Computed values

## rhombohedral lanthanum aluminum oxide (#167), migration of the palladium interstitial, path: the lowest for long-range travel, charge +2
r2SCAN results
remark: rough, as the host's stress is far from linear; a rival form or path lies close; depends on the cell's size; it may have changed its form; not checked against measurements
hopping barrier for (001) biaxial strain of +2%: 3.001 eV

## amorphous mixed oxide of indium, gallium and zinc in the atomic proportions 10:1:1, O atom (bonded to 2 In and 1 Ga; 3.31 Å from the defect) at an O vacancy holding one H (charge -1; as H on metal; the missing O was bonded to 4 In; nearest metals In at 2.0 Å, In at 2.0 Å, In at 2.5 Å, In at 2.5 Å and Zn at 3.4 Å)
HSE06 on r²SCAN geometries results
remark: such values missed their lab check; a learned potential made the glass; it may ionize in a larger cell; metals trap two of the electrons, and in HSE06 such forms are almost never as stable as charge +1
¹⁷O NMR quadrupolar coupling parameter C_Q: 3.65 MHz

## oxygen interstitial near the heterointerface of an amorphous Al₂O₃ film on amorphous InGa₃Zn₂O₈, 2.2 Å into the amorphous InGa₃Zn₂O₈ layer from interface #1, charge-+2 geometry bonded to 1 Al + 1 In + 1 Zn, charge--2 geometry bonded to 2 Al + 1 Ga + 1 Zn
HSE06 results
remark: one site in one model; the defect moves or rebonds away from this site; this method missed its lab check
isotropic O-17 hyperfine coupling constant of the atom with the largest spin density, charge state +2: -41.0 MHz

## amorphous mixed oxide of indium, gallium and zinc in the atomic proportions 3:1:1, O atom (bonded to 2 In and 1 Zn; 3.13 Å from the defect) at interstitial H (charge -1; as H on metal; nearest metals In at 1.9 Å, In at 1.9 Å, Ga at 3.2 Å, Ga at 3.3 Å and Ga at 3.3 Å)
HSE06 on r²SCAN geometries results
remark: such values missed their lab check; a learned potential made the glass; usually not the lowest form at this charge
¹⁷O NMR quadrupolar coupling parameter C_Q: 5.24 MHz